Simulation summary

Q: What does PBEsol give for Ta substituting for Nb (next to 2 Hf, 10 Nb and 2 Ti) in HfTiNb6 in Cmmm (1 in 24)?
A: The substitution energy E_sub is 0.03 eV.

Task: estimate the LDA result for Pd4Ni2Ge2Si in Amm2.
Answer: density of states N(E) averaged over approximately EF ± 0.2 eV 0.265 states/eV per atom

Task: estimate the PBEsol result for the neutral V_{Co} defect in Ac2CoCuO6 in C2/m (periodic cell with 40 atoms).
Answer: average outward movement of the atoms coordinating the defect site 0.180 Å and largest displacement of a host atom 0.221 Å

Q: What does optPBE-vdW give for Ru substituting for Fe (site 2 of 2) in 6H-BaFeO3 in P63/mmc (1 in 6) (remark: doubtful: the cell isn't fully relaxed)?
A: The substitution energy E_sub is 0.82 eV.

Task: estimate the r2SCAN+SOC result for Pd5Ag(101) surface in P4/mmm (slab thickness = 10.7 Å).
Answer: theoretical E_gap 0.00 eV

Task: estimate the HSE06 result for the (100) surface of Pd5Au2Sb in I4/mmm (6.1 Å film).
Answer: work function 4.92 eV

Q: What does r2SCAN give for Co2Pd2Ni5(100) surface in C2/m (slab thickness = 5.1 Å)?
A: The work function is 4.36 eV.

Q: What does r2SCAN give for SrMgZnGa2(100) surface in I-4m2 (slab thickness = 8.7 Å)?
A: The surface energy per unit area is 0.96 J/m².

Q: What does LDA give for TiTe (titanium(II) telluride) in P-6m2?
A: The density of states N(E) averaged over approximately EF ± 0.4 eV is 0.612 states/eV per atom.

Q: What does LDA give for a free-standing 2D crystal of Zr3TaTe8 in R-3m (1-layer-thick film)?
A: The theoretical E_gap is 0.00 eV.

Task: estimate the HISS result for In2Se (diindium selenide) in P6_3/mmc (remark: doubtful).
Answer: density of states N(E) averaged over approximately EF ± 0.4 eV 0.226 states/eV per atom

Q: What does LDA give for L12 PtNi3(111) surface in Pm-3m (slab thickness = 4.2 Å)?
A: The theoretical E_gap is 0.00 eV.

Q: What does WC give for the neutral V_{Cu} defect in Ni2CuAl3 in P2_1/m (periodic cell with 24 atoms)?
A: The density of states N(E) averaged over approximately EF ± 0.4 eV is 0.317 states/eV per atom.

Q: What does HSE06 give for a neutral Mg vacancy (site 1 of 3) in Mg3Cd2Zn2O7 in Cm (42-atom cell, from the pure elements) (remark: doubtful: it includes the strain energy of another functional's geometry)?
A: The defect formation enthalpy ΔHf is 9.51 eV.

Task: estimate the LDA result for ZrAsS(100) surface in Immm (slab thickness = 3.6 Å).
Answer: theoretical E_gap 0.00 eV

Q: What does DD-RSH-CAM give for the neutral Cl_{N} defect in MnN2Cl2 in C2/m (periodic cell with 35 atoms) (remark: not the ground state)?
A: The theoretical widest gap in the density of states around EF is 7.354 eV, the theoretical ε(lowest unoccupied) − ε(highest occupied) is 7.354 eV, the total spin moment per cell is 37 μ_B and the largest local magnetic moment (spin contribution) is 4.714 μ_B.

Task: estimate the r2SCAN+D3(BJ) result for MgCd2Zn3O6 in P31m.
Answer: E_f -1.67 eV per atom

Task: estimate the optB88-vdW result for Zn substituting for In (next to 2 In and 10 Ir) in Ir5In3 in Cmmm (16.7% Zn).
Answer: density of states N(E) averaged over approximately EF ± 0.4 eV 0.987 states/eV per atom

Q: What does r2SCAN give for the neutral V_{Au} defect in AuIn in P2_1/m (periodic cell with 24 atoms)?
A: The density of states N(E) averaged over approximately EF ± 0.4 eV is 0.313 states/eV per atom.

Q: What does HSE06 give for the As_{Si} defect in BaAu3Si in P2_1/m (1 out of 6)?
A: The substitution energy E_sub is 0.09 eV.

Q: What does PBEsol give for a neutral K vacancy in KCrSeTe in R3m (28-atom cell) (remark: doubtful: the moment doesn't fit the electron count, so bands are partly filled on this k-mesh)?
A: The theoretical widest gap in the density of states around EF is 0.587 eV and the theoretical ε(lowest unoccupied) − ε(highest occupied) is 0.000 eV.

Q: What does r2SCAN give for Sc5PSe4 in I4/m?
A: The density of states N(E) averaged over approximately EF ± 0.4 eV is 0.467 states/eV per atom.

Q: What does r2SCAN give for the Pd_{In} defect in WZ indium monoarsenide (5.56% Pd doping)?
A: The a is 4.276 Å, the lattice parameter c is 7.098 Å, the mean distance between the dopant and its 4 nearest neighbours is 2.457 Å and the relative change in volume per atom is -1.389 %.

Q: What does r2SCAN give for Fe5Sn in C2/m?
A: The density of states N(E) averaged over approximately EF ± 0.2 eV is 0.453 states/eV per atom, the spin polarization near EF is -25.86 % and the largest local magnetic moment (spin contribution) is 2.804 μ_B.